We ran rSCAN on B2PN [No. 115] and found that its ΔE_mix vs. F-43m BP and F-43m BN is 570.2 meV/atom.